First-principles data

We ran DFT (r2SCAN) on Bi2MgSnO6 in No. 146 and found that its root-mean-square displacement of Bi along one axis at 0 K is 0.032 angstrom, its root-mean-square displacement of Mg along one axis at 0 K is 0.050 angstrom, its root-mean-square displacement of Sn along one axis at 0 K is 0.031 angstrom and its root-mean-square displacement of O along one axis at 0 K is 0.057 angstrom. We ran DFT (r2SCAN) on YAgAu2 in No. 59 and found that its Vzz(Au) is 3.72 ×10²¹ V/m² and its quadrupole asymmetry parameter for gold is 0.27. When the 197Au nuclear gamma resonance (NGR) spectrum of Rb6AuH2Cl3 in No. 12 is calculated with r2SCAN+rVV10, the gold quadrupole splitting Δ is 0.24 mm/s, the Vzz(Au) is 2.28 ×10²¹ V/m² and the quadrupole asymmetry parameter for gold is 0.06. When Ca2AuGa3Al4 in No. 115 is calculated with DFT (r2SCAN), the Vzz(Au) is -18.6 ×10²¹ V/m² and the quadrupole asymmetry parameter for gold is 0.00. We ran DFT (r2SCAN) on the 193Ir Mössbauer spectrum of LaRhIr2Ga4 in R-3m and found that its iridium quadrupole splitting Δ is 0.02 mm/s. When HfRhIrGa in No. 119 is calculated with DFT (r2SCAN), the Vzz(Ir) is 9.86 ×10²¹ V/m², the quadrupole asymmetry parameter for iridium is 0.00, the magnitude of CQ(Ir) is 195 MHz and the highest zero-field quadrupole resonance frequency of the Ir nuclei is 97.3 MHz. We ran r2SCAN+SOC on ScCoGa in P63/mmc and found that its magnetocrystalline anisotropy constant is 0.29 MJ/m³ and its MAE is 0.085 meV per magnetic atom. When CuMoBr6 in No. 148 is calculated with hybrid DFT (HSE06), the calculated band gap is 0.31 eV. When HgAsP in No. 5 is calculated with r2SCAN+rVV10, the mercury phonon band centre is 54 cm-1, the arsenic phonon band centre is 143 cm-1 and the phosphorus phonon band centre is 263 cm-1. When holes in CuHg2GaTe4 in I-42m is calculated with HSE06+SOC, the Seebeck coefficient at 900 K and a carrier concentration of 1e+18 cm⁻³ is -45 μV/K, the Seebeck coefficient at 900 K and a carrier concentration of 1e+19 cm⁻³ is 345 μV/K, the Seebeck coefficient at 900 K and a carrier concentration of 1e+20 cm⁻³ is 205 μV/K and the Seebeck coefficient at 900 K and a carrier concentration of 1e+21 cm⁻³ is 75 μV/K. When ScAlN2 in No. 26 is calculated with DFT (r2SCAN) (remark: signs depend on the cell's orientation), the Pockels coefficient r33 is -0.18 pm/V. We ran r2SCAN+rVV10 on Cs8I3Br4 in No. 12 and found that its hole effective mass at 2° from the normal to the ab plane is 3.2 m_0 and its hole mass mh (⊥ to that direction) is 2.9 m_0. When Ni on Ta's site in Na2Ta4O11 in R-3c (site 18e at 0.36 0 0.25) is calculated with r2SCAN with HSE06 band edges (remark: further charges may be stable), the ZPL position for hole capture by a center of charge -3 is 2.52 eV, the E_rel (h⁺ capture at q = -3) is 0.89 eV, the average phonon energy ⟨ħω⟩ for hole trapping at a defect of charge -3 is 73 meV, the lower bound on the Huang–Rhys factor S for hole capture in charge state -3 is 12.1, the classical energy barrier for hole capture by multiphonon emission at charge -3 is 0.75 eV and the emission maximum assuming radiative hole capture by a center of charge -3 is 1.63 eV. When Sc12Pt6In in No. 204 is calculated with DFT (r2SCAN), the Vzz(Pt) is -43.3 ×10²¹ V/m² and the quadrupole asymmetry parameter for platinum is 0.75. When Zr2Fe2Ge2C in No. 12 is calculated with r2SCAN+SOC, the magnetocrystalline anisotropy constant is 0.11 MJ/m³ and the MAE is 0.036 meV per magnetic atom. When La2IrAl3 in No. 194 is calculated with DFT (r2SCAN), the Vzz(Ir) is 5.05 ×10²¹ V/m² and the quadrupole asymmetry parameter for iridium is 0.00. We ran DFT (r2SCAN) on BaHgO2 in P6322 and found that its Vzz(Hg) is -75.1 ×10²¹ V/m², its quadrupole asymmetry parameter for mercury is 0.03, its magnitude of CQ(Hg) is 702 MHz and its highest zero-field quadrupole resonance frequency of the Hg nuclei is 351 MHz. We ran DFT (r2SCAN) on Ni5Pt4Au in P4/mmm and found that its Vzz(Au) is 6.83 ×10²¹ V/m², its quadrupole asymmetry parameter for gold is 0.00, its magnitude of CQ(Au) is 90.3 MHz and its highest zero-field quadrupole resonance frequency of the Au nuclei is 45.1 MHz. When the 197Au nuclear gamma resonance (NGR) spectrum of CuAuO2 in No. 12 is calculated with DFT (r2SCAN), the gold quadrupole splitting Δ is -2.97 mm/s, the Vzz(Au) is -27.5 ×10²¹ V/m² and the quadrupole asymmetry parameter for gold is 0.35. When La2Rh3PtGa4 in P-4m2 is calculated with DFT (r2SCAN), the Vzz(Pt) is 16.7 ×10²¹ V/m² and the quadrupole asymmetry parameter for platinum is 0.00. When Ba2Sr7Ca2 in No. 12 is calculated with DFT (r2SCAN), the free-carrier plasma frequency is 0.81 eV, the √⟨v_F²⟩ is 1.60 ×10⁵ m/s, the electrical resistivity times electron MFP is 131 ×10⁻¹⁶ Ω m², the minimum unscreened plasma frequency is 0.51 eV, the largest principal plasma frequency is 1.04 eV and the ρλ product along the best axis is 86.7 ×10⁻¹⁶ Ω m². We ran r2SCAN+SOC on dhcp Pd in P63/mmc and found that its magnetocrystalline anisotropy constant is -1.95 MJ/m³ and its MAE is -0.18 meV per magnetic atom. We ran DFT (r2SCAN) on IrCuIn2 in No. 38 and found that its Vzz(Ir) is 12.3 ×10²¹ V/m², its quadrupole asymmetry parameter for iridium is 0.09, its magnitude of CQ(Ir) is 244 MHz and its highest zero-field quadrupole resonance frequency of the Ir nuclei is 122 MHz. We ran DFT (r2SCAN) on PuPd2Au4 in No. 139 and found that its Vzz(Au) is 21.0 ×10²¹ V/m² and its quadrupole asymmetry parameter for gold is 0.86.